Calculated properties

r2SCAN+rVV10 predicts that the band of the C-C stretch of CH3 bonded to C (mixed with the wag of CH2 bonded to C and Si; one mode per cell) at the reacting site after the step Si-H* + Si(nPr)(OMe)3 → Si-Si(nPr)(OMe)2* + MeOH on Si(100)-(2×1)-H phase with all dimers doubly occupied as H–Si–Si–H (in-plane cell area of 1.2 nm²) (remark: the product may have lower forms) has a harmonic wavenumber of 1048 cm-1.